Computed values

| crystal | symmetry | functional | result |
|---|---|---|---|
| YHf2Cu4Si4 | Immm | r2SCAN | mean Bader charge on yttrium atoms 1.59 e; mean Bader charge on hafnium atoms 1.59 e; mean Bader charge on copper atoms -0.37 e; mean Bader charge on silicon atoms -0.82 e |
| C16H17N3O3 | P-1, #2 | r2SCAN+rVV10 | nearest-neighbour bond length d(C–H) 1.08 angstrom; nearest-neighbour bond length d(C–O) 1.22 angstrom; nearest-neighbour bond length d(O–N) 1.24 angstrom; nearest-neighbour N–N distance 1.28 angstrom; nearest-neighbour bond length d(C–N) 1.38 angstrom; nearest-neighbour C–C distance 1.39 angstrom |